DFT results

1. Mg4ZnO5 (I4/m): r²SCAN magnetic moment 0.00 μB per atom
2. V4CP3 (P63/mmc): PBEsol with the coupling to phonons γ 9.78 mJ/(mol K²)